First-principles data

NaSrTa₂O₆ (space group Cmmm, No. 65) by mBEEF -> electronic DOS in a window of about ±0.4 eV centered on the Fermi energy 0.175 states/eV per atom
IrSn₂ (space group Fm-3m, No. 225), substitutional Be impurity at the Sn site (Be_Sn), 6.25% Be substitution by r2SCAN -> electronic DOS in a window of about ±0.4 eV centered on the Fermi energy 0.449 states/eV per atom
La₂RuAlO₆ (space group R-3, No. 148) by PBEsol -> elastic stiffness coefficient c13 150.2 GPa, elastic stiffness coefficient c33 274.5 GPa, elastic stiffness coefficient c44 69.06 GPa, largest local spin magnetic moment μ_spin 0.603 μB, Poisson's ratio (Hill) 0.361, speed of sound (longitudinal, polycrystalline) 6.220 km s⁻¹
Ge3Si2C (space group I-4m2), (100) surface, 3.7 Å film, hydrogen-capped by LDA -> VBM depth below vacuum 4.56 eV